Task: estimate the PBE+U result for MgNi₂O₃ (P3̄m1).
Answer: magnetic moment per atom 0.67 Bohr magnetons per atom

Task: estimate the rVV10 result for CdO₂Sn (P4mm).
Answer: ΔEf -1.07 eV per atom